{"formula": "Y2CoAl", "sg": "Pnma, No. 62", "xc": "DFT-r2SCAN", "calculated band gap Eg [eV]": 0.0}
{"formula": "RbTaNb2O8", "sg": "C2/c, No. 15", "xc": "DFT-HSE06", "calculated band gap Eg [eV]": 5.0}
{"formula": "BaCaMgH6", "sg": "R3", "xc": "DD-RSH-CAM with spin-orbit coupling", "calculated band gap Eg [eV]": 5.7}
{"formula": "zinc-blende GeSi", "sg": "F-43m", "xc": "HSE06 with spin-orbit coupling", "calculated band gap Eg [eV]": 1.0, "experimental value": "Si0.5Ge0.5 (alloy, amorphous): optical gap 1.43 eV (film, hydrogenated a-Si,Ge:H, about 50 at.% Ge, magnetron sputtered, Tauc plot)"}
{"formula": "Sr2(SeO4)2·H2O", "sg": "P3121", "xc": "DFT-HSE06", "calculated band gap Eg [eV]": 6.1}
{"formula": "GaS", "sg": "P-62c, No. 190", "xc": "r²SCAN+rVV10", "calculated band gap Eg [eV]": 2.2, "experimental value": "GaS (phase not stated): band gap 2.5 eV (indirect, bulk)"}
{"formula": "Pb2TiOF6", "sg": "P1", "xc": "DFT-HSE06", "calculated band gap Eg [eV]": 5.4}
{"formula": "Ba3Sc2O5Cl2", "sg": "I4/mmm, No. 139", "xc": "DFT-r2SCAN", "calculated band gap Eg [eV]": 4.3}
{"formula": "CsPmO2", "sg": "P6_3/mmc, No. 194", "xc": "DFT-HSE06", "remark": "4f levels left out", "calculated band gap Eg [eV]": 4.2}
{"formula": "V12N13", "sg": "P-6m2, No. 187", "xc": "DFT-r2SCAN", "calculated band gap Eg [eV]": 0.0}
{"formula": "CsRbLiGaAs2", "sg": "Pbcm", "xc": "HSE06+D3", "calculated band gap Eg [eV]": 1.5}
{"formula": "RbAg2TaSe4", "sg": "I222, No. 23", "xc": "DD-RSH-CAM with spin-orbit coupling", "calculated band gap Eg [eV]": 1.6}